Calculated properties

We ran DFT (r2SCAN) on Zr₂CuAuIn₂ (P-4m2) and found that its energy of mixing ΔE_mix (reference states: ZrAuIn and ZrCuIn, both in space group F-43m) is 12.32 meV/atom.